DFT results

At the PET-OMat-S (machine-learned potential) level, Fe3MoSr4O12 (P4/mmm, tetragonal) (-1.5% uniaxial strain along [100]) shows an energy relative to the unstrained cell of 1.877 meV/atom and a uniaxial stress, positive in tension of -3.263 GPa.
According to DFT (PBEsol), Sn2ZrPb3O9 (Pmm2, orthorhombic) (-0.5% biaxial strain in the (001) plane) has an energy relative to the unstrained cell of 0.525 meV/atom and a mean in-plane stress, positive in tension of -1.233 GPa.
At the DFT (PBE) level, Cs2Sn4Cl5Br5 (Cm) (-2.4% uniaxial strain along [100]) shows an energy relative to the unstrained cell of 1.085 meV/atom and a uniaxial stress, positive in tension of -0.308 GPa.
At the PET-OMat-S (machine-learned potential) level, Ga2Ni3Sb2 (C2/m, monoclinic) (+3% uniaxial strain along [100], other dimensions held) shows an energy relative to the unstrained cell of 6.865 meV/atom and a uniaxial stress, positive in tension of 4.350 GPa.
At the DFT (r2SCAN) level, Ti2HfBa3O9 (Pmm2, orthorhombic) (+0.8% uniaxial strain along [010]) shows an energy relative to the unstrained cell of 0.608 meV/atom and a uniaxial stress, positive in tension of 1.986 GPa.
At the CHGNet 0.3.0+D3(BJ) (machine-learned potential) level, HgCdCe2O6 (R32, rhombohedral) (+3.6% biaxial strain in the (11-20) plane, other dimensions held) shows an energy relative to the unstrained cell of 26.82 meV/atom and a mean in-plane stress, positive in tension of 7.338 GPa.
According to DFT (PBE), Pb2ZrNbO6 (P4/mmm) (-1.5% uniaxial strain along [001]) (remark: doubtful) has an energy relative to the unstrained cell of 2.742 meV/atom.
At the DFT (PBE) level, Co2Hf3Si3 (Cmcm, orthorhombic) (+2% biaxial strain in the (001) plane) (remark: doubtful) shows an energy relative to the unstrained cell of 12.71 meV/atom.